Within RPBE on rescaled PBEsol geometries, brittle cleavage along a (0001) sheet of Pt solutes occupying Co lattice sites in Co (space group P63/mmc) (4.78 Pt atoms/nm² (1 per 4 primitive surface cells), charge-neutral supercell, cleaved between atomic layers 1.98 Å apart) (remark: the same calculation in PBEsol missed its lab check) is found to have a change in relaxed cleavage energy per platinum atom (energy of segregation from the crystal to the cleaved surface, negative means embrittlement) of -0.54 eV and a relative change in relaxed work of separation with respect to the pure crystal of -10.4 %.